| Compound | Case | Functional | Remark | Result |
|---|---|---|---|---|
| HNEt2 adsorbed on bare NiAl(110) | coverage 1.08 per nm², intact | r2SCAN+rVV10 | - | net Bader charge on the adsorbate -0.10 e; work function change on adsorption -1.33 eV |
| H2 adsorbed on bare monoclinic ZrO2(-111) | coverage 0.75 per nm², intact | r2SCAN+rVV10 | - | net Bader charge on the adsorbate 0.01 e; vacuum level shift on adsorption -0.10 eV |
| CH3C(O)CHC(CH2)O on (010)-oriented ScSi with a mixed Sc/Si terminating layer (crystal axes chosen so that c < a < b) | - | rev-vdW-DF2 | the program warned about an electronic state | net Bader charge on the adsorbate -1.48 e; work function change on adsorption (one adsorbate per 1.16 nm²) 0.47 eV; highest harmonic wavenumber of the adsorbate 3094 cm-1 |
| CH4 adsorbed on θ-TaN(0001), with a full layer of NH in the places of the next N | coverage 1.12 per nm², intact | r2SCAN+rVV10 | an idealized termination | net Bader charge on the adsorbate 0.00 e; work function change on adsorption -0.02 eV |
| adsorbed Mo(NH)I2 on β-phase Mo2N(001) with a mixed Mo–N termination | - | rev-vdW-DF2 | the program warned about an electronic state; some starts fell apart, so it may be short-lived | net Bader charge on the adsorbate -0.96 e; work function change on adsorption (one adsorbate per 1.08 nm²) -0.07 eV; highest harmonic wavenumber of the adsorbate 3336 cm-1 |
| NEt3 adsorbed on amorphous SiO2 with 4.1 OH per nm² | coverage 0.69 per nm², intact | r2SCAN+rVV10 | one small patch, and a learned potential made the glass; the surface is metastable, as it has a lower form; at best metastable, as a reacted form is lower in r2SCAN+rVV10 | net Bader charge on the adsorbate 0.12 e; vacuum level shift on adsorption -0.47 eV |
| Co(CH2CCH2)/Co(0001) | - | rev-vdW-DF2 | - | net Bader charge on the adsorbate -0.52 e; work function change on adsorption (one adsorbate per 0.85 nm²) -0.74 eV; highest harmonic wavenumber of the adsorbate 2882 cm-1 |
| atomic N adsorbed on Si0.5Ge0.5(100)-(2×1), with one H on each dimer atom | coverage 0.82 per nm² | r2SCAN+rVV10 | one random arrangement of the alloy; at best metastable, as a reacted form is lower in r2SCAN+rVV10; a bond of the surface opens | net Bader charge on the adsorbate -1.97 e; vacuum level shift on adsorption 0.10 eV; magnitude of the adsorbate's Hirshfeld spin moment 0.41 μB |